Crystal & Space group & System & Method & Remark & Isotropic hyperfine interaction with the ²⁹Si nucleus [MHz] & ²⁹Si anisotropic HFCC A$_{aniso}$ (A∥ = A$_{iso}$ + 2A_aniso) [MHz] \\
\hline
diamond cubic silicon & No. 227 & nearest-neighbor $\mathrm{C_{Si}}$–$\mathrm{In_{Si}}$ pair, charge 0, spin 1/2, about Cs symmetry, nucleus: Si with 3 Si at 2.33 to 2.35 Å and 1 In at 2.56 Å, 4.05 Å from the atom with the most spin & PBEsol on HSE06 geometries & the cell is far too small for this state; the isotropic part lacks core polarization & 1.79 & -1.48 \\
4H-SiC & P63mc & S on C's site next to a vacancy of C, 4H polytype, charge +1, spin 1/2, on the hexagonal site of C and the quasi-cubic site of C, about Cs symmetry, nucleus: Si with 3 C at 1.88 to 1.91 Å, with the most spin, mean of 2 alike & PBEsol on HSE06 geometries & the isotropic part lacks core polarization & -191 & -25.7 \\